## ZrSi2 (space group Cmcm)
r2SCAN+rVV10 results
near-Fermi-level density of states (DOS, window half-width ≈ 0.2 eV): 0.221 states/eV per atom

## YFe₅ (space group P6/mmm), -3% biaxial strain in the (0001) plane, other dimensions held
PBE results
near-Fermi-level density of states (DOS, window half-width ≈ 0.2 eV): 0.783 states/eV per atom
spin polarization near the Fermi level: 7.09 %
largest local magnetic moment (spin contribution): 1.902 Bohr magnetons

## Ni₃AgAl₄ (space group Cmmm), -1.5% biaxial strain in the (001) plane
PBE results
near-Fermi-level density of states (DOS, window half-width ≈ 0.2 eV): 0.335 states/eV per atom

## Cd₃PBi (space group Cmme), at 1 GPa
PBEsol results
remark: doubtful
near-Fermi-level density of states (DOS, window half-width ≈ 0.2 eV): 0.330 states/eV per atom

## Pt₃SSe₅ (space group R3), +3% biaxial strain in the (0001) plane, other dimensions held
PBE results
remark: doubtful
near-Fermi-level density of states (DOS, window half-width ≈ 0.2 eV): 0.199 states/eV per atom

## manganese disilicide (space group I4/mcm)
PBE results
near-Fermi-level density of states (DOS, window half-width ≈ 0.2 eV): 0.603 states/eV per atom

## Hf₄C₃N (space group Pm-3m)
PBE results
near-Fermi-level density of states (DOS, window half-width ≈ 0.2 eV): 0.169 states/eV per atom

## HfTiW2Mo2 (space group Imm2)
r2SCAN results
near-Fermi-level density of states (DOS, window half-width ≈ 0.2 eV): 0.450 states/eV per atom